1. α-cristobalite SiO2 (101) with silanol number αOH = 4.9 nm⁻² (single silanols), C atom (in C10H26MoN3O; bonded to 3 H and N; one of 2 alike) of the adsorbed product of the step O-Mo(NtBu)2(NMe2)* + H2O → O-Mo(NtBu)(NHtBu)(NMe2)(OH)* (earlier: Mo(NtBu)2(NMe2)2 binds at O-H and loses NMe2 as HNMe2), adsorbed at a surface density of 0.61 × 10¹⁴ per cm²: HSE06 ΔSCF on r²SCAN+rVV10 geometries (remark: not checked against measurements; the product may have lower forms) C 1s core-level BE shift referenced to C bonded to 3 H and N in the isolated Mo(NtBu)2(NMe2)2 precursor 0.42 eV
2. layered hexagonal (held flat) ZnO with Se on 2.08% of the anion sites, fully relaxed Zn48O47Se supercell: PBEsol (remark: not checked against measurements) ΔE vs. wurtzite (B4) 130.4 meV per formula unit